Q: What does r2SCAN ΔSCF on r2SCAN+rVV10 geometries give for a surface Hf atom (bonded to 6 O, and to O of the adsorbate; 1.3 Å below the adsorbate-free surface's top heavy atom; one of 2 alike) beside intact adsorbed Si(OEt)4 on bare m-HfO₂(1̄11) surface (surface coverage 0.76 nm⁻²) (remark: its lab check passed, but had no case like this; less sure for a transition metal in a compound)?
A: The Hf 4f7/2 binding energy shift relative to the substrate peak is 0.21 eV, the initial-state component of the Hf 4f7/2 binding energy shift with respect to the substrate line is 0.14 eV and the Hf 4f7/2 XPS shift due to final-state effects, measured from the substrate's own peak is 0.07 eV.

Task: estimate the optB88-vdW//rev-vdW-DF2 result for IrCl(CO)₃ adsorbed on the H-precovered (7.8 nm⁻²), Al/Ir-terminated IrAl(110) surface (periodic surface cell of 1.02 square nanometres) (remark: the same calculation in rev-vdW-DF2 missed its lab check on clean surfaces; a bond is so stretched that an adsorbate may be little more than its pieces; an adsorbed state may be short-lived; it may split as it lands).
Answer: shift in adsorption energy vs. the clean surface (positive if weaker) 0.03 eV

Q: What does HSE06 give for wurtzite-structure GaN containing 4.17 at.% beryllium and 4.17 at.% zirconium relative to total cations (stress-free, Ga₄₄Be₂Zr₂N₄₈ SQS supercell, one configuration, monodomain) (remark: not checked against measurements)?
A: The elastic modulus C11 is 351 GPa, the elastic modulus C12 is 133 GPa, the elastic modulus C13 is 103 GPa, the elastic modulus C33 is 375 GPa and the elastic modulus C44 is 96 GPa.

Task: estimate the CCSD(T)//ωB97X-D3(BJ) result for gaseous HfCl4(OH2) (name: aquatetrachlorohafnium) (remark: not checked against measurements).
Answer: IE_v 11.35 eV, adiabatic ionisation energy 10.29 eV, VEA 0.26 eV, electron affinity (adiabatic) 0.91 eV and negative-ion vertical detachment energy 1.92 eV

Q: What does harmonic transition-state theory on r2SCAN+rVV10//rev-vdW-DF2 give for *SiHF → *SiF + *H on the Co/Si-terminated CoSi₂(110) facet (remark: the same calculation in rev-vdW-DF2 missed its lab check on barriers)?
A: The decadic logarithm of the forward rate coefficient in s⁻¹ at 200 °C is 11.8, the decadic logarithm of the forward rate coefficient in s⁻¹ at 300 °C is 12.0, the decadic logarithm of the forward rate coefficient in s⁻¹ at 400 °C is 12.1 and the log10 of the reverse rate coefficient in s⁻¹ per surface site at 300 °C, for unit coverages of the reacting species is 6.1.

Q: What does HISS give for tin incorporated on the phosphorus sublattice in cubic gallium(III) phosphide (spin magnetic moments of 2 and 1 μB in charge states +1 and 0, respectively) (remark: the spin is unsure; such values missed their lab check)?
A: The vertical emission energy for radiative electron capture at charge state +1 is 1.93 eV, the vertical photoionisation energy for electron release from charge state 0 is 2.45 eV, the vertical emission energy for radiative hole capture at charge state 0 is 0.09 eV and the vertical valence-band-to-defect transition energy, initial charge +1 is 0.61 eV.

Q: What does PBEsol (partly with r2SCAN force constants) + T-matrix and Boltzmann transport give for interstitial Co in zinc-blende GaAs (F-43m) (charge +1, 2 unpaired electrons, no free-carrier scattering, 1e20 defects/cm³) (remark: the same calculation in r2SCAN missed its lab check on dopants that give free carriers; the defect's scattering is probably a little low; leaves out scattering by the defect's spin or reorientation)?
A: The mean defect scattering rate of 0.5 THz phonons is 0.034 ns⁻¹, the mean defect scattering rate of 1 THz phonons is 0.90 ns⁻¹, the mean defect scattering rate of 1.5 THz phonons is 16 ns⁻¹, the mean defect scattering rate of 2 THz phonons is 63 ns⁻¹, the mean defect scattering rate of 3 THz phonons is 58 ns⁻¹ and the mean defect scattering rate of 4 THz phonons is 7.4 ns⁻¹.

Q: What does ωB97X-D3(BJ) give for gaseous SbMe2(OSiMe3)⁺ (doublet, cation of: dimethyl(trimethylsiloxo)antimony)?
A: The E_ZPE is 5.147 eV.

Task: estimate the r2SCAN+rVV10 result for the etch step (*Si)2(*SiCl)GeCl + H(g) → (*Si)(*SiCl)GeHCl + *Si• (H• breaking the Ge-Si back bond, from the Ge side) on Si0.5Ge0.5(100)-(2×1), with one Cl on each dimer atom (at a site with one Ge that starts bonded to Cl at 2.16, Si at 2.40, Si at 2.41 and Si at 2.46 Å, whose 2.41 Å bond breaks, 1.22 nm² cell) (remark: one random arrangement of the alloy).
Answer: change in zero-point energy from the separated reactants to the product 0.19 eV

Task: estimate the DD-RSH-CAM result for the silicon interstitial in CuAu-ordered Ga₀.₅Al₀.₅As (ordered alloy).
Answer: nearest-neighbor Si-Ga distance (charge state -2) 2.29 Å

Q: What does r2SCAN+rVV10 give for a Co cluster of 5 atoms on the Si(111) surface, each top Si site bearing a single CH₃ (lowest-energy geometry found, no chemical reaction with the support) (remark: this method missed its lab check; may include a change of the surface itself; an atom lies within the surface; the lowest form lies wholly beneath the top layer; the reference is hcp Co, though this method puts fcc lower)?
A: The excess energy per atom relative to the bulk metal is 0.96 eV.

Q: What does r2SCAN give for RhAl (Pm-3m) (in shear on (110) along [001], other stresses relaxed) (remark: past the first instability in r2SCAN)?
A: The effective elastic constant of the slowest sound wave at shear strain γ = 21% is 21.4 GPa and the effective elastic constant of the slowest sound wave at shear strain γ = 24.5% is 2.1 GPa.

Q: What does r2SCAN give for an O atom (bonded to 3 Ga; 2.99 Å from the defect) at an O vacancy (charge +2; the missing O was bonded to 4 Ga; nearest metals Ga at 2.1 Å, Ga at 2.3 Å, Ga at 2.4 Å, Ga at 2.7 Å and Ga at 3.1 Å) in amorphous In-Ga oxide (In:Ga = 1:5) (remark: not checked against measurements; a learned potential made the glass; includes a lasting rearrangement of the glass; without the cell's charged background, about 0.2 eV higher per unit of positive charge; with the core hole its sign may differ)?
A: The O 1s XPS binding energy shift (initial-state approximation) referenced to the mean of all O sites in the defect-free film is 0.87 eV and the initial-state O 1s core-level shift (CLS) from the same atom's binding energy in the pristine structure is 0.34 eV.

Q: What does r2SCAN give for an O atom (bonded to 3 In; 2.22 Å from the defect) at interstitial H (charge +1; as a hydroxyl; nearest metals In at 2.5 Å, In at 2.6 Å, In at 2.8 Å, Ga at 2.9 Å and In at 3.0 Å) in amorphous In-Ga oxide (In:Ga = 2:1) (remark: not checked against measurements; a learned potential made the glass; includes a lasting rearrangement of the glass; without the cell's charged background, about 0.2 eV higher per unit of positive charge; with the core hole its sign may differ)?
A: The O 1s XPS binding energy shift (initial-state approximation) referenced to the mean of all O sites in the defect-free film is -0.03 eV and the initial-state O 1s core-level shift (CLS) from the same atom's binding energy in the pristine structure is 0.20 eV.

Task: estimate the HSE06 on r2SCAN+rVV10 geometries result for rutile TiO₂ with 1 Ti replaced by Sr and 1 oxygen vacancy in a supercell of 12 formula units (most stable arrangement identified, P1 cell fully relaxed at 0 GPa) (remark: not checked against measurements; the rutile cell is probably only metastable; the rutile cell is partly reconstructed; the rutile cell can't hold a distortion that may lower it).
Answer: theoretical band-gap energy 3.85 eV

Task: estimate the HSE06 result for a Si vacancy plus 2 H atoms near the interface of Si₃N₄ on an Si(001) substrate (distance from interface 1 into the Si: 1.2 Å) (remark: one site in one model; includes a wider rearrangement of the stack; its rebonding leaves an atom further out short of a bond; not checked against measurements).
Answer: binding energy of 2 H relative to free atoms (positive = bound), in charge state 0 before and after 6.50 eV and Eb relative to 2 isolated H atoms (Eb > 0 if bound), EF at the valence band maximum of Si 6.50 eV

Task: estimate the CCSD(T)//ωB97X-D3(BJ) result for the gas-phase dissociative ionization e⁻ + Si(CH2SiMe3)F3 → Si(CH2SiMe3)F2 + F⁺ + 2 e⁻ (remark: not checked against measurements).
Answer: 0 K thermochemical limit for the reaction 24.42 eV

Q: What does harmonic transition-state theory on optB88-vdW//rev-vdW-DF2 give for bond scission SiH₂Cl₂* → SiH₂Cl* + Cl* on Ru/Si-terminated CsCl-structure RuSi(110) bearing 2.1 coadsorbed trimethylenemethane per nm² (0.97 nm² cell, tmm: trimethylenemethane) (remark: the same calculation in rev-vdW-DF2 missed its lab check on clean surfaces' barriers; the barrier may be far too high, as the path may not begin at the reactant's lowest pose)?
A: The log10 of the reverse rate coefficient in s⁻¹ per surface site at 300 °C, for unit coverages of the reacting species is 2.9 and the log10 γ (reaction probability per gas-phase collision with the surface, no blocking by the layer, 300 °C) is 0.0.

Task: estimate the B2GP-PLYP-D3(BJ)//ωB97X-D3(BJ) result for the gas-phase ion-pair formation e⁻ + SePhCl → SePh⁺ + Cl⁻ + e⁻ (remark: not checked against measurements).
Answer: 0 K thermochemical limit for the reaction 7.16 eV

Q: What does rev-vdW-DF2 give for solid In(C7H14NOS)3 (C7H14NOS has SMILES CC(C)N(C(=O)[S-])C(C)C) (molecular crystal, space group P-1, 2 formula units per primitive cell) (remark: this method missed its lab check on differences between like compounds; melting and decomposition are ignored; this method overstates metal-organics' vapor pressures, on average over tenfold; a very soft mode may overstate the entropy and pressure; this functional's sublimation energies depend on the pseudopotentials)?
A: The decimal logarithm of the saturated vapour pressure in Pa at 200 °C is 0.3.

Q: What does PBE0-D3(BJ)/SMD//B3LYP-D4 give for the aqueous cleavage of the Si-N bond of SiF3-N(SiH3)2 (a cluster model of silicon nitride) by H3PO4 (2 further explicit waters, etchant at 1 mol/L, associative path) (remark: this method missed its lab check)?
A: The relative Gibbs energy of TS4 (Si-O bond forming, 25 °C, separated reactants = 0) is 42.3 kJ/mol, the Gibbs free energy of the fourth intermediate (adduct) relative to the separated reactants at 25 °C is 6.0 kJ/mol, the G_rel (TS5, H transfer, 25 °C, zero at separated reactants) is 5.5 kJ/mol, the Gibbs free energy of the fifth intermediate (adduct) relative to the separated reactants at 25 °C is 3.5 kJ/mol, the Gibbs energy of the sixth transition state relative to the separated reactants (Si-N breaks and H transfer, 25 °C) is 22.1 kJ/mol and the Gibbs free energy of the product complex relative to the separated reactants at 25 °C is -15.4 kJ/mol.

Q: What does rev-vdW-DF2 give for SiCl₃CH₃ on the Ni/Si-terminated NiSi(010) surface (b < a < c setting) (remark: this method missed its lab check on binding energies)?
A: The harmonic Gibbs free energy of adsorption at 10 Pa and 200 °C is 0.77 eV, the harmonic Gibbs free energy of adsorption at 10 Pa and 300 °C is 1.01 eV and the harmonic Gibbs free energy of adsorption at 10 Pa and 400 °C is 1.24 eV.

Q: What does r2SCAN give for O diffusion along the Σ3 (112)[1-10] symmetric tilt grain boundary in fcc Ir (remark: this method missed its lab check)?
A: The oxygen interstitial migration energy in the [11̄0] direction is 1.17 eV and the oxygen interstitial migration energy in the [111̄] direction is 1.84 eV.

Q: What does DD-PBE0 on HSE06 geometries give for Ge on Al's site next to interstitial H in wurtzite AlN (P63mc) (charge +1, spin 1/2, about Cs symmetry, nucleus: N with 4 Al at 1.88 to 1.90 Å, 2.29 Å from the atom with the most spin, mean of 2 alike) (remark: this charge is never the stable one)?
A: The ¹⁴N isotropic hyperfine coupling constant is 8.96 MHz, the ¹⁴N anisotropic hyperfine constant b (A∥ = a + 2b) is 3.55 MHz, the CQ(¹⁴N) is 0.11 MHz and the site spin magnetisation (Voronoi-cell integration) is 0.063 electrons.

Q: What does PBEsol ΔSCF on r2SCAN+rVV10 geometries give for a Co atom (in C5H5Co; bonded to 5 C, and to 3 Cu of the surface) of the adsorbed product of the step Co(C5H5)(CO)* → Co(C5H5)* + CO* (earlier: CoCp(CO)2 dissociates at its bond to CO) on bare Cu(111) (coverage 1.14 per nm²) (remark: its lab check passed, but had no case like this; may be in another magnetic state; its calibration, in a metal, may not carry over; the product may have lower forms; less sure for a transition metal in a compound)?
A: The EB(Co 2p3/2) (EF = 0, calibrated to one experimental line) is 777.78 eV.

Q: What does rev-vdW-DF2 give for *CH₃C(CH₃)NH → *CH₃C(CH₃)N + *H on Ni₂Al₃(101̄1) (Al-terminated) (remark: the surface itself rearranges)?
A: The N-H bond length in the transition state (breaking bond) is 1.47 Å, the transition-state imaginary-mode wavenumber with immobile slab atoms, sign dropped is 1330 cm^-1, the net QTAIM charge on the adsorbate in the transition state is -2.18 e and the ZPE correction to Ea,fwd is -0.20 eV.

Q: What does rev-vdW-DF2 give for the reaction HI* → H* + I* on Mo(110) precovered with 2.3 (Cp) per nm² (periodic surface cell of 1.75 square nanometres) (remark: this method missed its lab check on clean surfaces' barriers; the clean surface was searched harder than the layer; the saddle is mainly another motion than the bond's breaking; the clean surface's cell may differ in width; the clean surface's value is doubtful)?
A: The ΔΔE_TS (covered − clean, each vs. gas phase) is 0.04 eV.

Task: estimate the optB86b-vdW on r2SCAN geometries result for chromium incorporated on the silicon sublattice in orthorhombic titanium disilicide (#70) (chemical-potential range limited by precipitation of the pure elements or by vacancies forming spontaneously, without other compounds as competing phases) (remark: not checked against measurements).
Answer: Cr impurity formation energy in the Ti-rich limit, referenced to bulk Cr 1.04 eV and Cr impurity formation energy in the Si-rich limit, referenced to bulk Cr 1.87 eV

Task: estimate the HSE06 ΔSCF on r2SCAN geometries result for an O atom (of a hydroxyl; neighbours Zn at 2.03 Å (which has 4 O), In at 2.22 Å (5 O), Ga at 2.27 Å (5 O); H at 0.975 Å; 0.98 Å from the defect) at interstitial H (charge +1; as a hydroxyl; nearest metals Zn at 2.2 Å, Zn at 2.4 Å, In at 2.6 Å, Zn at 2.6 Å and Ga at 2.9 Å) in amorphous oxide with a metal composition of In:Ga:Zn = 1:3:2 (remark: a learned potential made the glass; without the cell's charged background, about 0.2 eV higher per unit of positive charge).
Answer: O 1s core-level binding energy shift relative to the O average in the defect-free film 1.08 eV

Task: estimate the r2SCAN+rVV10 result for Hf₀.₅Zr₀.₅O₂ (polar orthorhombic, No. 29) doped with Al and P on 6.25% and 6.25% of the cation sites respectively (no applied stress, random alloy modelled by one Hf₁₄Zr₁₄Al₂P₂O₆₄ SQS, single-domain, axis convention: 1 the longest axis, 3 parallel to P on the fluorite-referenced branch) (remark: not checked against measurements).
Answer: elastic modulus C11 305 GPa, elastic modulus C22 329 GPa, elastic modulus C33 340 GPa, elastic modulus C23 134 GPa, elastic modulus C13 109 GPa and elastic modulus C12 117 GPa

Q: What does r2SCAN+rVV10 give for polar orthorhombic (Pca21) Hf0.5Zr0.5O2 with Ti on 12.5% of the cation sites ((001) film at 0% biaxial strain, one quasi-random Hf14Zr14Ti4O64 cell, uniform polarization reversal with oxygen crossing the cation planes, through Pbcm)?
A: The saddle-point volume per cation site is 32.27 Å^3 and the theoretical band-gap energy (at the transition state) is 3.43 eV.

Task: estimate the rev-vdW-DF2 result for Th diffusion along the coincidence interface of Ir(111) with two sheets of graphene (lattice-matched at 13:16 surface cells with a 13.9° twist, mismatch strain of -0.5% and -0.5% taken up by graphene) (remark: the same calculation in r2SCAN missed its lab check; an idealized interface).
Answer: ΔE_sub of Th relative to the most stable Th state there 0.00 eV, energy difference between the substitutional Th–vacancy pair on Ir sites and the most stable state of Th there 1.17 eV and E(Th interstitial or interstitialcy) − E(most stable Th state there) 1.06 eV